When Mg2Ni6N (No. 225) is calculated with r²SCAN, the atomic volume is 11.0 Å³ per atom.